{"formula": "Y2Ti2O7", "sg": "C2/m", "xc": "r2SCAN meta-GGA", "ν of the strongest IR band [cm⁻¹]": 623, "band strength A of the most intense IR absorption [km/mol]": 3373, "summed IR intensity ΣI_IR [km/mol]": 13892, "ω_LO,max [cm⁻¹]": 933}
{"formula": "lanthanum titanium fluoride (LaTiF7)", "sg": "P2_1/c", "xc": "r2SCAN meta-GGA", "ν of the strongest IR band [cm⁻¹]": 542, "band strength A of the most intense IR absorption [km/mol]": 1089, "summed IR intensity ΣI_IR [km/mol]": 4665, "ω_LO,max [cm⁻¹]": 699}
{"formula": "ZnAlF5·2H2O", "sg": "Imma", "xc": "r2SCAN meta-GGA", "ν of the strongest IR band [cm⁻¹]": 3612, "band strength A of the most intense IR absorption [km/mol]": 2219, "summed IR intensity ΣI_IR [km/mol]": 6994, "ω_LO,max [cm⁻¹]": 3672}
{"formula": "Y2Se2S", "sg": "Cmcm", "xc": "r2SCAN meta-GGA", "ν of the strongest IR band [cm⁻¹]": 160, "band strength A of the most intense IR absorption [km/mol]": 552, "summed IR intensity ΣI_IR [km/mol]": 2239, "ω_LO,max [cm⁻¹]": 337}
{"formula": "yttrium chromium oxide (Y2Cr2O7)", "sg": "I4_1/a", "xc": "r²SCAN+U and HSE06", "ν of the strongest IR band [cm⁻¹]": 403, "band strength A of the most intense IR absorption [km/mol]": 7056, "summed IR intensity ΣI_IR [km/mol]": 16940, "ω_LO,max [cm⁻¹]": 748}
{"formula": "NiTiTaO6", "sg": "P42nm", "xc": "r²SCAN+U and HSE06", "ν of the strongest IR band [cm⁻¹]": 558, "band strength A of the most intense IR absorption [km/mol]": 3223, "summed IR intensity ΣI_IR [km/mol]": 13249, "ω_LO,max [cm⁻¹]": 798}
{"formula": "BaPdTeO6", "sg": "P312", "xc": "r2SCAN meta-GGA", "ν of the strongest IR band [cm⁻¹]": 491, "band strength A of the most intense IR absorption [km/mol]": 2955, "summed IR intensity ΣI_IR [km/mol]": 4965, "ω_LO,max [cm⁻¹]": 678}
{"formula": "Li2Ba3V2O7Cl4", "sg": "C2/m", "xc": "r2SCAN meta-GGA", "ν of the strongest IR band [cm⁻¹]": 789, "band strength A of the most intense IR absorption [km/mol]": 2007, "summed IR intensity ΣI_IR [km/mol]": 9386, "ω_LO,max [cm⁻¹]": 972}